crystal & system & functional & remark & doping-induced conduction band edge shift ΔE$_{c}$ for the lowest split level (majority spin) [eV] & majority-spin spectral weight of the lowest CBM sublevel [%] & energy change from undoped to doped crystal for the second-lowest majority-spin sublevel of the conduction band minimum [eV] & w$_{2}$ of the split conduction band minimum (majority spin) [%] \\
\hline
heavily carbon-doped AlAs (F-43m, 1.4×10²¹ dopant atoms/cm³ on 6.25% of the aluminum sites) & neutral dopants on a regular lattice, r2SCAN cell of the dopant-free crystal, SOC off & LAK on r2SCAN geometries & not checked against measurements & -0.073 & 90 & 1.215 & 8 \\